At the GGA-PBEsol level, β-NaS in P63/mmc (+3% biaxial strain in the (11-20) plane, other dimensions held) shows a mean electron mass of 0.45 electron masses. According to GFN1-xTB (tight binding), trigonal ordered W$_{0.25}$Mo$_{0.75}$SSe in P3m1 (+2% equibiaxial strain in (0001), other strain components zero) (remark: doubtful: it relaxed to a cell whose proportions differ from the given one's by over 8%) has a mean electron mass of 0.87 electron masses. At the DFT-LDA level, monoclinic SnPtS$_{4}$ in C2/m (+1.5% (001) biaxial strain) shows a mean electron mass of 0.40 electron masses. According to PBE+D3(BJ), Cd3Ga2SnO8 in Cm has a mean electron mass of 0.16 electron masses. According to GGA-PBE, YSc2Al2N5 in R3m (remark: doubtful: the gap is so narrow that the bands may be inverted) has a mean electron mass of 0.30 electron masses. At the rev-vdW-DF2 level, WMo3Se6Te2 in P3m1 (-1% uniaxial strain along [1-100]) (remark: doubtful) shows a mean electron mass of 0.54 electron masses. At the r2SCAN+rVV10 level, trigonal ordered InSe$_{0.5}$S$_{0.5}$ in P3m1 (at 4.5 GPa) shows a mean electron mass of 0.13 electron masses. At the GGA-PBEsol level, M'-lutetium orthotantalate in P2/c (+0.5% strain applied along the [010] axis) shows a mean electron mass of 1.90 electron masses. According to r²SCAN, trigonal HfSnS$_{2}$Se$_{2}$ in P3m1 has a mean electron mass of 0.43 electron masses. According to PBE+D3(BJ), monoclinic ordered W$_{0.75}$Mo$_{0.25}$SSe in Cm (-0.8% (100) biaxial strain) (remark: doubtful) has a mean electron mass of 0.51 electron masses. According to mBJ, monoclinic LuAlTa$_{2}$O$_{8}$ in P2 has a mean electron mass of 2.22 electron masses. At the r²SCAN level, an ultrathin sheet of aluminium monoselenide (+1.5% uniaxial strain along the shortest lattice vector, other dimensions fixed) shows a mean electron mass of 0.34 electron masses. At the PBE+D3 level, rhombohedral ordered BiSbSe$_{1.5}$Te$_{1.5}$ in R3m (remark: doubtful: the gap is so narrow that the bands may be inverted) shows a mean electron mass of 0.17 electron masses. According to PBE+D4, Ga2AlN3 in P63mc has a mean electron mass of 0.22 electron masses. According to BLYP, trigonal InY$_{3}$Al$_{2}$N$_{6}$ in P3m1 has a mean electron mass of 0.28 electron masses. According to GFN1-xTB (tight binding), GeSi11 in Cm (on the lattice of SnSi11) (remark: doubtful) has a mean electron mass of 0.37 electron masses. At the revPBE+D3(BJ) level, tetragonal ZnPb$_{3}$O$_{4}$ in P4mm (-0.5% strain applied along the [100] axis) shows a mean electron mass of 0.38 electron masses. According to r2SCAN+D3(BJ)-ATM+SOC, cubic AlLaO3 in Pm-3m (+1% uniaxial strain along [110]) has a mean electron mass of 0.55 electron masses. At the GGA-PBE level, PbSe2O5 in P21/c shows a mean electron mass of 1.64 electron masses. According to GGA-PBEsol, WMoO6 in P21 (-2.25% uniaxial strain along [010], other dimensions held) has a mean electron mass of 0.61 electron masses. At the GFN1-xTB (tight binding) level, nantokite (cuprous chloride) shows a mean electron mass of 0.41 electron masses. When CuCl (F-43m) is measured, the electron mass is 0.4 m_e (cubic (Td), single crystal). At the GGA-PBEsol level, orthorhombic niobia in Cmmm (-1% strain applied along the [001] axis) (remark: doubtful) shows a mean electron mass of 0.38 electron masses. In experiments on Nb2O5 (α), the electron mass is 4 m_e (oxygen-deficient, n-type, Seebeck effect). At the mBJ level, cubic ordered Cs$_{0.5}$Rb$_{0.5}$CdF$_{3}$ in Fm-3m (+1% strain applied along the [111] axis) shows a mean electron mass of 0.56 electron masses. According to GLLB-SC, CsSrBr3 in P1 has a mean electron mass of 0.41 electron masses.